First-principles data

Crystal  Symmetry  System  Functional  Remark  Result  experiment
B2Ba2MnO6  C2/m  (100) surface plane, 12.5 Å film  HISS  not the ground state  CBM depth below vacuum 0.6 eV  -
Al3IrLa  I4mm  (100) surface plane, 8.6 Å film  hybrid DFT (HSE06)  doubtful: it includes the strain energy of another functional's geometry  γ_surf 1.4 J m⁻²  -
AlN  F-43m  -  DFT (r2SCAN)  -  modulus of rigidity (Hill average) 132.2 GPa; modulus of elasticity (Hill average) 327.9 GPa; elastic modulus C11 307.9 GPa; elastic modulus C12 161.7 GPa; elastic modulus C44 196.5 GPa; Poisson's ratio (Voigt–Reuss–Hill average) 0.240  AlN (P63mc): shear modulus = 127 GPa (typical polycrystalline ceramic, density 3.23 g/cm3), Poisson's ratio = 0.26; AlN (phase not stated): Young's modulus = 320 GPa (ceramic, density 3.0 g/cm3)
Al6Ni5Pt  P4/mmm  neutral V(Ni) defect (site 3 of 3), 48-atom cell, from the pure elements  r2SCAN+rVV10  -  formation enthalpy 1.3 eV  -